DFT results

B substituting for Si at the coincidence interface of C54 TiSi2(001) with Ti-terminated TiN(111) (one solute in every 1.38 nm², 7:19 surface cells coincident, 4.2° twist, TiN lattice strained by -3.1% and -3.6%, axes ordered from a (shortest) to c (longest)) was studied in RPBE (remark: not checked against measurements; an idealized interface, with no sites tried inside the TiN; the host has moments that may be an artifact; the interface was relaxed in a higher electronic state; the solute relaxes over 1 Å off that site), where its solute binding energy at the most stable site relative to a substitutional site in bulk TiSi2, negative if bound equals -1.05 eV.
Within r2SCAN meta-GGA, S replacing Si at the coherent interface between C54-TiSi2(001) and O-terminated α-quartz SiO2(0001) (substituting on the most compressed Si site, one solute atom per 0.59 nm², matched at 1:1 surface cells, rotated by 0.1°, SiO2 strained by -2.9% and -3.4%, with a the shortest axis and c the longest) (remark: not checked against measurements; an idealized interface, with no sites tried inside the SiO2; the solute relaxes over 1 Å off that site) is found to have a segregation energy relative to a substitutional site in bulk TiSi2 (negative = favorable segregation) of -0.32 eV.
substitutional Ti on Si sites at the (113) twin boundary of C54-TiSi2 (one antisite atom per 0.72 nm², with a the shortest axis and c the longest) was studied in RPBE (remark: not checked against measurements), where its solute binding energy at the most stable site relative to a substitutional site in bulk TiSi2, negative if bound equals -1.69 eV.
Ti substituting for Si at the coincidence interface of C54 TiSi2(001) with bcc Ta(110) (one antisite atom per 1.18 nm², matched at 6:15 surface cells, rotated by 10.7°, Ta strained by 1.6% and 0.2%, with a the shortest axis and c the longest) was studied in DFT (PBEsol) (remark: not checked against measurements; an idealized interface, with no sites tried inside the Ta), where its solute binding energy at the most stable site relative to a substitutional site in bulk TiSi2, negative if bound equals -1.85 eV.